[DFT (PBEsol)] monoclinic magnesium dicarbide in C2/m, No. 12: electron effective mass = 0.45 m_e
[DFT (PBEsol)] tetragonal LaAu4In3 in P4/mmm, No. 123: volume = 23 Å^3/atom
[DFT (r2SCAN)] orthorhombic Ga4Al3N3As4 in Imm2, No. 44, ε_biax = +1% in the (010) plane: calculated smallest valence-to-conduction band gap at the same k-point = 0.171 eV
[DFT (r2SCAN)] rhombohedral In3B2P5 in R-3m, No. 166: calculated energy gap = 0.0 eV
[HLE16] tetragonal barium lithium orthosilicate in I-42m, No. 121: calculated smallest valence-to-conduction band gap at the same k-point = 6.862 eV
[LAK] monoclinic C6H8Cl2N2Ni in P2/c, No. 13: calculated smallest valence-to-conduction band gap at the same k-point = 1.382 eV
[PET-OMat-S (machine-learned potential)] tetragonal Ti2Ni4SnGa in P4/mmm, No. 123: volume = 14 Å^3/atom
[r2SCAN+rVV10] monoclinic ordered MoTe1.75Se0.25 in Cm, No. 8, ε_biax = -3.6% in the (100) plane: average in-plane stress (tensile positive) = -6.564 GPa
[PET-OMAD-S+D3(BJ) (machine-learned potential)] Bi2Te3 in P-3m1, -2% biaxial strain in the (0001) plane: strain energy E_s = 4.708 meV/atom, average in-plane stress (tensile positive) = -1.114 GPa
[PET-MAD-S 1.6 (machine-learned potential)] tetragonal LiCu2AgZrSe4 in P-42m, No. 111, strained +3% in shear between [001] and [100]: strain energy E_s = 0.724 meV/atom, shearing stress = 0.353 GPa
[hybrid DFT (HSE06)] monoclinic RuAsSe in P21, No. 4, ε_biax = +3% in the (001) plane: maximum first-shell bond length around selenium = 2.635 Å, strain perpendicular to the (001) plane = -1.356 %
[DFT (PBEsol)] tetragonal La4TiTeSe2 in I4/mmm, No. 139: E_f = -1.1 eV atom⁻¹